Calculated properties

amorphous oxide of In and Ga in the atomic ratio 2:1, O atom (bonded to 4 In at 2.11 to 2.26 Å), defect-free quenched configuration #8
functional: LAK on r2SCAN geometries
remark: such values missed their lab check; a learned potential made the glass
¹⁷O quadrupole coupling C_Q (eQV_zz/h): -2.30 MHz

amorphous InGaZnO_x (In/Ga/Zn molar ratio 2/3/1), O atom (bonded to 1 In and 2 Ga at 1.82 to 2.22 Å), defect-free quenched configuration #3
functional: r2SCAN with semicore states
remark: such values missed their lab check; a learned potential made the glass
¹⁷O quadrupole coupling C_Q (eQV_zz/h): 5.10 MHz

amorphous oxide of Ga and Zn in the atomic ratio 1:1, O atom (bonded to 1 Ga and 3 Zn; to 2 Ga and 2 Zn without the defect; 4.00 Å from the defect) at an O vacancy with one H 3.9 Å away (charge -1; as H on metal; the missing O was bonded to 3 Ga; the metals nearest to the vacant site are Ga at 1.3 Å, Ga at 1.5 Å, Zn at 1.8 Å, Zn at 3.2 Å and Zn at 3.3 Å)
functional: LAK on r2SCAN geometries
remark: such values missed their lab check; a learned potential made the glass; metals trap two of the electrons; the sign means little, as η is near 1
¹⁷O quadrupole coupling C_Q (eQV_zz/h): -2.50 MHz

amorphous In-Ga-Zn oxide (In:Ga:Zn = 5:1:6), O atom (bonded to 1 In, 1 Ga and 1 Zn at 1.80 to 2.08 Å), defect-free, quenched sample 5
functional: r2SCAN with semicore states
remark: such values missed their lab check; a learned potential made the glass
¹⁷O quadrupole coupling C_Q (eQV_zz/h): 4.61 MHz

amorphous oxide of Ga and Zn in the atomic ratio 2:1, O atom (bonded to 2 Ga and 1 Zn; 3.60 Å from the defect) at interstitial H (charge -1; as a hydroxyl; nearest metals Ga at 2.4 Å, Zn at 2.7 Å, Ga at 2.8 Å, Ga at 3.0 Å and Ga at 3.0 Å)
functional: LAK on r2SCAN geometries
remark: such values missed their lab check; a learned potential made the glass; metals trap two of the electrons
¹⁷O quadrupole coupling C_Q (eQV_zz/h): 5.41 MHz

amorphous oxide of Ga and Zn in the atomic ratio 1:5, O atom (bonded to 1 Ga and 2 Zn; 3.11 Å from the defect) at interstitial H (charge +1; as a hydroxyl; nearest metals Zn at 2.4 Å, Zn at 2.5 Å, Zn at 2.5 Å, Zn at 2.6 Å and Zn at 2.6 Å)
functional: HSE06 on r2SCAN geometries
remark: such values missed their lab check; a learned potential made the glass
¹⁷O quadrupole coupling C_Q (eQV_zz/h): 6.09 MHz

amorphous oxide of Ga and Zn in the atomic ratio 1:2, O atom (bonded to 4 Zn; 3.02 Å from the defect) at an O vacancy (charge +2; the missing O was bonded to 1 Ga and 2 Zn; nearest metals Ga at 1.9 Å, Zn at 2.6 Å, Zn at 3.0 Å, Ga at 3.0 Å and Zn at 3.6 Å)
functional: r2SCAN
remark: such values missed their lab check; a learned potential made the glass
¹⁷O quadrupole coupling C_Q (eQV_zz/h): -1.26 MHz
quadrupole asymmetry parameter η: 0.18

amorphous In-Ga oxide (In:Ga = 1:2), O atom (bonded to 2 In and 1 Ga; 4.00 Å from the defect) at an O vacancy (charge +2; the missing O was bonded to 2 In and 1 Ga; nearest metals In at 1.6 Å, Ga at 2.6 Å, In at 2.6 Å, Ga at 3.1 Å and Ga at 3.6 Å)
functional: HSE06 on r2SCAN geometries
remark: such values missed their lab check; a learned potential made the glass; includes a lasting rearrangement of the glass
¹⁷O quadrupole coupling C_Q (eQV_zz/h): 4.53 MHz

amorphous oxide of Ga and Zn in the atomic ratio 5:1, O atom (bonded to 2 Ga and 1 Zn at 1.82 to 1.97 Å) (the higher in coupling of 2 such), defect-free quenched configuration #4
functional: r2SCAN with semicore states
remark: such values missed their lab check; a learned potential made the glass
¹⁷O quadrupole coupling C_Q (eQV_zz/h): 5.82 MHz

amorphous In-Ga oxide (In:Ga = 1:5), O atom (bonded to 2 In and 1 Ga; 2.74 Å from the defect) at an O vacancy holding two H (charge 0; as two H on metals; the missing O was bonded to 1 In and 2 Ga; nearest metals Ga at 1.6 Å, Ga at 2.1 Å, In at 2.4 Å, Ga at 3.2 Å and Ga at 3.6 Å)
functional: LAK on r2SCAN geometries
remark: such values missed their lab check; a learned potential made the glass
¹⁷O quadrupole coupling C_Q (eQV_zz/h): 4.03 MHz

amorphous InGaZnO_x (In/Ga/Zn molar ratio 1/4/1), O atom (bonded to 3 Ga; to 3 Ga and 1 Zn without the defect; 2.56 Å from the defect) at an O vacancy holding one H (charge -1; as H on metal; the missing O was bonded to 1 In, 1 Ga and 1 Zn; nearest metals Ga at 1.7 Å, In at 2.0 Å, Zn at 2.2 Å, Ga at 3.2 Å and Ga at 3.7 Å)
functional: HSE06 on r2SCAN geometries
remark: such values missed their lab check; a learned potential made the glass; metals trap two of the electrons, and in HSE06 such forms are almost never as stable as charge +1
¹⁷O quadrupole coupling C_Q (eQV_zz/h): 4.36 MHz

amorphous InGaZnO_x (In/Ga/Zn molar ratio 1/1/2), O atom (bonded to 2 In, 1 Ga and 1 Zn; 2.99 Å from the defect) at an O vacancy holding one H (charge -1; as H on metal; the missing O was bonded to 1 In, 1 Ga and 2 Zn; nearest metals In at 2.0 Å, Zn at 2.0 Å, Zn at 2.1 Å, Ga at 2.2 Å and Zn at 3.4 Å)
functional: HSE06 on r2SCAN geometries
remark: such values missed their lab check; a learned potential made the glass; metals trap two of the electrons, and in HSE06 such forms are almost never as stable as charge +1
¹⁷O quadrupole coupling C_Q (eQV_zz/h): -1.90 MHz